DFT results

We ran r2SCAN on GeO$_8$Si$_3$ (space group P312) and found that its volume per atom is 16.2 A^3/atom.
When O$_6$PbSrTi$_2$ (space group I$\bar{4}$2m) is calculated with r2SCAN (remark: doubtful), the average electron effective mass is 0.67 m₀.
When B20 GeMn is calculated with PBEsol, the volume per atom is 12.8 A^3/atom.
When a two-dimensional structure of Mo$_2$S$_3$Se is calculated with RPBE, the formation energy from the elements is -0.77 eV atom⁻¹.